Simulation summary

1. tetragonal Cr1 Ga3 Ti4 (I4/mmm): r2SCAN density of states within about 0.2 eV of the Fermi level 0.690 states/eV per atom
2. triclinic C6 Nb4 Ta1 Ti1 (P1), phosphorus-on-carbon substitution (PC) (next to 3 Nb, 1 Ta and 2 Ti), sublattice concentration 1/18: r2SCAN lattice constant a 3.172 Å, lattice constant b 6.353 Å, lattice constant c 7.114 Å, mean distance from the doped site to its 6 nearest neighbours 2.408 Å, change in volume per atom 2.466 %
3. orthorhombic Ag3 Hf2 Pt2 Sc1 (Amm2): MACE-MPA-0 (machine-learned potential) bulk modulus 100 GPa
4. NbIr8 (I4/mmm), (110) surface, 17.4 Å film: HSE06 calculated band gap 0.00 eV
5. monoclinic Cu2 O4 Sc1 (C2/c), zirconium-on-scandium substitution (ZrSc), sublattice concentration 1/4: LDA net spin moment of the cell 0.007 μB, largest spin moment on one atom 0.006 μB
6. hexagonal Co5 Mo1 (P6̄2m), (101̄0) face, film thickness 7.5 Å: EAM (force field) surface energy 2.06 J/m²
7. SrMn2F6 (P-31m), (10-11) surface, 10.5 Å film: HISS ionization potential 7.29 eV
8. rhombohedral In3 Mg2 (R3̄m), (0001) face, film thickness 12.2 Å: PBEsol work function 4.13 eV
9. rhombohedral C1 Hf4 N4 Nb1 (R3m): LDA density of states within about 0.4 eV of the Fermi level 0.320 states/eV per atom
10. cubic Ge1 Ta1 (P2₁3), arsenic-on-germanium substitution (AsGe), sublattice concentration 1/16: r2SCAN+SOC (remark: doubtful: it includes the strain energy of another functional's geometry) substitution energy -0.47 eV
11. tetragonal Co3 Ga1 (I4/mmm), (100) face, film thickness 7.2 Å: PBEsol net moment 1.02 μB per atom
12. triclinic Ag2 Cl5 Mn1 (P1), neutral manganese antisite on the silver site (MnAg) (4-fold site), 32-atom supercell: HSE03 calculated gap between filled and empty levels 0.979 eV, net spin moment of the cell 22 μB, largest spin moment on one atom 4.524 μB
13. rhombohedral Ca3 S8 Sc3 Zn1 (R3̄m): PBEsol density of states within about 0.4 eV of the Fermi level 0.209 states/eV per atom
14. monoclinic Br1 Cu1 Se2 (P2₁/c), chlorine-on-selenium substitution (ClSe) (site 1 of 2), sublattice concentration 1/16: r2SCAN+D3(BJ)-ATM net spin moment of the cell 1 μB, largest spin moment on one atom 0.239 μB
15. orthorhombic Mg1 Sn1 Zn1 (Cmc2₁): r2SCAN lattice constant a 4.469 Å, lattice constant b 7.751 Å, lattice constant c 7.319 Å
16. Ge1 Hf6 Sn2, (101̄0)-cut slab, film thickness ~13 Å, plane indexed on the ordered lattice, Zn replacing the outermost Sn atoms: HSE06 work function 3.72 eV
17. RbGdTe4 (P4/nbm): HSEsol largest spin moment on one atom 7.098 μB
18. monoclinic Mo3 Re2 S10 (Cm), neutral rhenium-site vacancy (VRe) (site 2 of 2), 30-atom supercell: rev-vdW-DF2 (remark: doubtful: the average over energy may be far from the value at the Fermi level itself, and can even change the other way) density of states within about 0.4 eV of the Fermi level 0.309 states/eV per atom
19. orthorhombic Al1 B4 Cr2 V1 (Pmmm), neutral aluminum-site vacancy (v_{Al}), 32-atom supercell: PBEsol+DMFT largest lasting moment of a d shell in the paramagnet 0.309 μB, largest instantaneous moment of a d shell 1.938 μB
20. tetragonal Np1 S2 (P4/nmm), arsenic-on-sulfur substitution (AsS) (8-fold site), sublattice concentration 1/16: PBEsol substitution energy 0.09 eV
21. tetragonal Al1 Na1 Se2 (I4/mcm), (100) face, film thickness 3.8 Å: PBEsol ionization potential 5.95 eV
22. rhombohedral Ga2 In3 N5 (R3m), neutral nitrogen interstitial (Nᵢ), 30 atoms per supercell, pure elements as reference: LDA (remark: doubtful: it includes the strain energy of another functional's geometry) defect formation energy 2.38 eV
23. orthorhombic Mo3 Re1 S6 Se2 (Pmm2), neutral sulfur antisite on the selenium site (SSe), 24-atom supercell: GFN1-xTB (tight binding) (remark: doubtful: it relaxed to a cell whose proportions differ from the given one's by over 8%) density of states within about 0.4 eV of the Fermi level 0.183 states/eV per atom
24. rhombohedral N7 Nb1 Ti2 Zr4 (R3̄m), carbon-on-nitrogen substitution (CN) (site 3 of 4), 14.3% C-doped: r2SCAN-L density of states within about 0.4 eV of the Fermi level 0.382 states/eV per atom
25. orthorhombic Ca1 Zn1 (Cmcm), neutral helium interstitial (Heᵢ), 24-atom supercell: r2SCAN largest shift of a host atom 0.081 Å
26. hexagonal Cl1 H1 Ni1 O1 (P6₃mc), (112̄0) face, film thickness 8.3 Å: r2SCAN surface energy 0.49 J/m²
27. tetragonal Ag1 Cu1 O1 Te1 (P4/nmm): LDA calculated band gap 0.00 eV
28. TiNiSi2, (100) film, about 11 Å thick (on the ordered crystal's own axes): TM work function 4.50 eV
29. tetragonal Ag2 Pd5 Sc1 (I4/mmm): HSE06 (remark: doubtful: it includes the strain energy of another functional's geometry) energy of formation -0.59 eV per atom
30. Ti4Nb2Mo, (001) film, about 12 Å thick ({11-20} on the underlying hexagonal axes), with Ta for the outermost Nb: v2-sregTM density of states within about 0.2 eV of the Fermi level 1.405 states/eV per atom
31. monoclinic As4 Fe1 (C2/m), (010) face, film thickness 11.2 Å: HSE12s largest spin moment on one atom 3.299 μB
32. rhombohedral C1 Ti4 (R3̄m), (101̄1) face, film thickness 7.7 Å: PBEsol surface energy 2.31 J/m²